First-principles data

Q: What does r²SCAN give for Ca6IrAu in P-31c?
A: The mean Bader basin volume (Ca) is 23.6 Å³, the mean Bader basin volume (Ir) is 73.4 Å³ and the mean Bader basin volume (Au) is 67.4 Å³.

Q: What does r2SCAN+rVV10 give for Rb3LaSc2Se6 in C2/m?
A: The electrons per atom (filled shells, Se 4p) is 4.9 and the band centre from the valence band top (filled shells, Se 4p) is -1.56 eV.